When half-Heusler ZrRuTe is calculated with GGA-PBEsol, the orientationally averaged effective hole mass (harmonic average) is 0.701 m_0, the G_Hill is 66.52 GPa, the isotropic Young's modulus in the Voigt–Reuss–Hill (VRH) scheme is 174.6 GPa, the second-order elastic constant C11 is 248.9 GPa and the second-order elastic constant C12 is 108.8 GPa.

When Bi2ScO4F (space group C2/m) is calculated with GGA-PBEsol (remark: doubtful), the orientationally averaged effective hole mass (harmonic average) is 0.956 m_0.

When tetragonal NaAlSiO4 (space group I-4, #82) is calculated with SCAN+rVV10 (remark: doubtful), the orientationally averaged effective hole mass (harmonic average) is 5.426 m_0.

We ran r2SCAN+SOC on monoclinic Ag2Ga2SeSTe2 (space group C2, #5) and found that its orientationally averaged effective hole mass (harmonic average) is 0.232 m_0 and its AgGaSeTe–AgGaSTe mixing energy (I212121 endmembers as reference) is -0.643 meV atom⁻¹.

We ran r²SCAN on monoclinic NaInAs2O7 (space group C2, #5) (remark: doubtful) and found that its orientationally averaged effective hole mass (harmonic average) is 3.232 m_0.

We ran r2SCAN+D3(BJ) on monoclinic Ga2SeS4 (space group C2/m, #12) and found that its orientationally averaged effective hole mass (harmonic average) is 0.756 m_0 and its highest Γ-point phonon frequency of the simulation cell is 416.3 cm^-1.

We ran r²SCAN on monoclinic Mg2ZrS3O (space group Cm, #8) and found that its orientationally averaged effective hole mass (harmonic average) is 0.694 m_0 and its highest Γ-point phonon frequency of the simulation cell is 539.6 cm^-1.

We ran MN15-L on ScAlO3 (space group R-3c) and found that its orientationally averaged effective hole mass (harmonic average) is 0.910 m_0.

We ran GGA-PBEsol on cubic Pb2AlNbO6 (space group Fm-3m, #225) and found that its orientationally averaged effective hole mass (harmonic average) is 0.424 m_0, its G_Hill is 95.47 GPa, its isotropic Young's modulus in the Voigt–Reuss–Hill (VRH) scheme is 244.4 GPa, its second-order elastic constant C11 is 291.8 GPa and its second-order elastic constant C12 is 131.8 GPa.

When Na2TaNbO6 (space group Imm2) is calculated with SOGGA (remark: doubtful), the orientationally averaged effective hole mass (harmonic average) is 1.623 m_0.

When cubic LiKHgTe (space group F-43m, #216) is calculated with MS-B86bl, the orientationally averaged effective hole mass (harmonic average) is 0.455 m_0.

When Be2Si2N3Sb (space group C2) is calculated with GGA-PBEsol, the orientationally averaged effective hole mass (harmonic average) is 0.658 m_0, the G_Hill is 54.68 GPa, the isotropic Young's modulus in the Voigt–Reuss–Hill (VRH) scheme is 136.8 GPa, the Poisson's ratio (Hill) is 0.251 and the longitudinal wave velocity of the polycrystalline aggregate is 6.743 km s⁻¹.